Calculated properties

Crystal; Case; Method; Bader charge of C (ground state) [e]; Bader charge of C (with the core hole, counting its charge) [e]; Adsorbate's gain of Bader electrons with the core hole (which overstates the charge transfer); Range of the initial-state C 1s shifts over the like atoms (highest less lowest) [eV]
hydroxylated (-111) surface of monoclinic HfO2 with 2.3 terminal and 2.3 bridging OH groups per nm²; "C atom (bonded to H, O and 2 C; one of 4 alike) of intact adsorbed Hf(OiPr)4, adsorbate coverage of 0.57 per nm²"; r²SCAN on r²SCAN+rVV10 geometries; 0.59; -0.52; 0.13; 0.32